DFT results

Compound  Case  Method  Remark  Core-level N 1s binding-energy shift (relative to N bonded to 2 C and Hf in gaseous Hf(NEt2)4) [eV]  Initial-state part of the N 1s shift (relative to N bonded to 2 C and Hf in gaseous Hf(NEt2)4) [eV]  Final-state (screening) part of the N 1s shift (relative to N bonded to 2 C and Hf in gaseous Hf(NEt2)4) [eV]
hydroxylated α-cristobalite SiO2(101) (single silanols, 4.9 OH/nm²)  N atom (in C12H30HfN3; bonded to 2 C and Hf; one of 3 alike) of the adsorbed product of the step O-H* + Hf(NEt2)4 → O-Hf(NEt2)3* + HNEt2, coverage = 0.61/nm2  r2SCAN ΔSCF on r2SCAN+rVV10 geometries  not checked against measurements; the product may have lower forms  0.29  0.74  -0.45